At the DFT-HSE06 level, trirutile V$_2$WO$_6$ shows a calculated min. direct gap of 2.26 eV, a D$_{calc}$ of 6.66 g cm⁻³ and an energy relative to competing phases of -22 meV atom⁻¹. Experiment gives it a density of 6560 kg/m³.